First-principles data

| Formula | Symmetry | System | Functional | Result |
|---|---|---|---|---|
| B2 PdAl | Pm-3m | - | MS1 | density of electronic states g(E) within roughly 0.2 eV on either side of the Fermi level 0.309 states/eV per atom; mean Fermi velocity ⟨vF⟩ 10.01 10⁵ m/s |
| Cu2RhIrMo4 | P4/mmm, no. 123 | biaxially strained by -4.5% in the (001) plane | PBEsol | density of electronic states g(E) within roughly 0.2 eV on either side of the Fermi level 0.905 states/eV per atom; E(ε) − E(0) 82.81 meV atom⁻¹; direction-averaged in-plane stress σip (positive for tension) -23.83 GPa |